Calculated properties

We ran PBEsol+SOC on Si_N (site 3 of 4) in monoclinic NbSr2N3 (space group C2/c) (1 in 12) and found that its net spin moment of the cell is 1.004 μB, its largest spin moment on one atom is 0.186 μB and its largest orbital moment on one atom, in size is 0.000 μB.
When V_Ge⁰ (site 2 of 2) in 4H-GeC (32-atom cell) is calculated with r²SCAN (remark: doubtful), the net spin moment of the cell is 0.000 μB.
We ran r2SCAN+rVV10 on Bi_Pb in monoclinic TiPbO3 (space group P21/m) (1 in 6) and found that its net spin moment of the cell is 1 μB and its largest spin moment on one atom is 0.167 μB.
When V_Cr⁰ (site 2 of 3) in pseudo-hollandite Cr5TlS8 (28-atom cell) is calculated with r2SCAN+rVV10 (remark: not the ground state), the net spin moment of the cell is 24 μB and the largest spin moment on one atom is 2.863 μB.
When Zr_Ta in rhombohedral TaLaCa2O6 (space group R-3) (1 in 7) is calculated with r2SCAN+D3(BJ)-ATM, the net spin moment of the cell is 1 μB and the largest spin moment on one atom is 0.093 μB.
We ran r2SCAN+rVV10 on V_Mn⁰ in tetragonal MnAg2GeS4 (space group I-4) (32-atom cell) and found that its net spin moment of the cell is 3.001 μB and its largest spin moment on one atom is 4.337 μB.
We ran GGA-PBEsol on Cl_O (5-fold site) in monoclinic MgSr2TeO6 (space group C2/m) (1 in 24) and found that its net spin moment of the cell is 0.926 μB and its largest spin moment on one atom is 0.132 μB.
We ran r2SCAN+D3(BJ) on a neutral K vacancy in Rb2KNbO4 (space group I-42m) (40-atom cell) and found that its net spin moment of the cell is 1 μB and its largest spin moment on one atom is 0.114 μB.
When F_i⁰ in orthorhombic Tl2FrF7 (space group Cmmm) (30-atom cell) is calculated with GGA-PBEsol, the net spin moment of the cell is 1 μB and the largest spin moment on one atom is 0.537 μB.
We ran LDA on Fe_Al⁰ in rhombohedral AlFe3Y2 (space group R-3m) (24-atom cell) (remark: doubtful) and found that its net spin moment of the cell is 20.45 μB.
We ran r2SCAN+rVV10 on B_Se (site 1 of 2) in ε-GaSe (1 in 16) (remark: doubtful) and found that its net spin moment of the cell is 1 μB.
We ran LDA on V_Sb⁰ in tetragonal AgBa2SbO6 (space group I4/m) (50-atom cell) and found that its net spin moment of the cell is 3 μB and its largest spin moment on one atom is 0.482 μB.